Crystal & System & Theory & Ge-F distance at the transition state (a bond that the reaction forms) [Å] & Fluorine–carbon separation in the transition state for the bond that breaks [angstrom] & Transition-state imaginary frequency ν‡ (lower limit) [1/cm] \\
\hline
hydrogen-passivated Ge(100)-2×1 surface with one hydrogen atom on each dimer atom & etch step (*Ge)2(*GeH)Ge• + COF2(g) → (*Ge)2(*GeH)GeF + COF(g) (the dangling bond taking F from COF2), 1.28 nm² slab model & r2SCAN+rVV10 & 2.16 & 1.53 & 542 \\